{"compound": "Ag3Mg2P3O12", "space_group": "C2/c", "method": "HSE06 hybrid DFT", "largest absolute integrated magnetization in any Ag atomic sphere [Bohr magnetons]": 0.52, "largest absolute integrated magnetization in any O atomic sphere [Bohr magnetons]": 0.10}
{"compound": "holmium yttrium indium telluride Ho3YIn4Te8", "space_group": "R-3m", "method": "r²SCAN+rVV10", "mean atomic volume [Å³/atom]": 32.9}
{"compound": "Fe5Pt", "space_group": "Cmmm", "method": "r2SCAN meta-GGA", "mean atomic volume [Å³/atom]": 12.5}
{"compound": "magnesium ruthenium germanide MgRuGe2", "space_group": "Cmcm", "method": "r2SCAN meta-GGA", "interband part of Im ε(ω) at a photon energy of 0.5 eV": 35, "interband part of Im ε(ω) at a photon energy of 0.75 eV": 49, "interband part of Im ε(ω) at a photon energy of 1 eV": 20, "interband part of Im ε(ω) at a photon energy of 1.25 eV": 17, "interband part of Im ε(ω) at a photon energy of 1.5 eV": 18, "interband part of Im ε(ω) at a photon energy of 2 eV": 18}
{"compound": "ScRbSiSe4", "space_group": "P2_1/m", "method": "r²SCAN+rVV10 shifted to the HSE06 gap", "refractive index at 589 nm at 29° to the c axis": 2.44, "refractive index for 589 nm light polarised parallel to the b-axis": 2.57, "refractive index at 589 nm for light polarized at 10° to a": 2.65}
{"compound": "La8GaAl2", "space_group": "C2/m", "method": "r2SCAN meta-GGA", "worst-axis ρ0λ [×10⁻¹⁶ Ω m²]": 30.8}
{"compound": "CaCrSi2O6", "space_group": "C2/c", "method": "r²SCAN+U", "unsigned quadrupole coupling constant (QCC) of Cr [MHz]": 35.3, "highest zero-field quadrupole resonance frequency of the Cr nuclei [MHz]": 17.7, "main component Vzz of the EFG tensor at Si [×10²¹ V/m²]": -4.37, "EFG asymmetry (Si)": 0.59}
{"compound": "C5H8N4O", "space_group": "P2_1/c", "method": "r²SCAN+rVV10", "electron effective mass at 10° from c* [m_e]": 6.8, "effective electron mass in the b direction [m_e]": 18, "me* at 10° from a [m_e]": 33}
{"compound": "PrBa2SbO6", "space_group": "R-3", "system": "121Sb Mössbauer effect", "method": "r2SCAN meta-GGA", "δ(Sb) relative to InSb [mm/s]": 8.18, "electric quadrupole interaction parameter eQV_zz for antimony [mm/s]": -0.09, "main component Vzz of the EFG tensor at Sb [×10²¹ V/m²]": 0.21, "EFG asymmetry (Sb)": 0.00}
{"compound": "Sr3Pd7Ag2", "space_group": "R-3m", "method": "r2SCAN meta-GGA", "unscreened Drude ħω_p [eV]": 3.14, "smallest principal Drude plasma energy ħω_p [eV]": 2.71, "plasmonic figure of merit −ε′/ε″ at 633 nm": 0.17, "solar absorptivity of the opaque material [%]": 43, "luminous transmittance of a 10 nm thick film [%]": 26, "hyperbolic spectral bandwidth Δ(ħω) [eV]": 0.00}
{"compound": "lithium copper protactinium telluride Li2Cu2PaTe4", "space_group": "C2/m", "method": "r²SCAN+rVV10", "mh* along b [m_e]": 0.42, "hole effective mass along the c axis [m_e]": 0.58, "mh* normal to the bc plane [m_e]": 31}
{"compound": "yttrium palladium copper arsenide Y2Pd4CuAs3", "space_group": "P-4m2", "method": "r2SCAN meta-GGA", "enthalpy of formation [eV/atom]": -0.82}